First-principles data

tetragonal Zn3Ca2Sr [P4/mmm, tetragonal], (101) slab, 10.5 Å thick by GGA-PBEsol -> surface energy γ 0.80 J m-2